tetragonal strontium lead tin oxide SrPb2SnO in P4/mmm, #123 by PBEsol (remark: doubtful: the cell and its end members may not have kept one structure) -> energy of mixing from Sr3SnO and Pb3SnO in the Pm-3m structure -85.63 meV/atom